{"formula": "low-density a-InGaZnO4 (ρ = 4.75 g/cm³)", "case": "O atom (bonded to 3 In and 1 Zn; 3.09 Å from the defect) at an O vacancy holding two H (charge 0; as two H on metals; the missing O was bonded to 1 In, 1 Ga and 1 Zn; nearest metals Ga at 2.0 Å, Zn at 2.2 Å, In at 2.2 Å, Ga at 3.0 Å and Zn at 3.7 Å)", "xc": "LAK on r²SCAN geometries", "remark": "such values missed their lab check; a learned potential made the glass", "quadrupole coupling C_Q of ¹⁷O [MHz]": 2.22}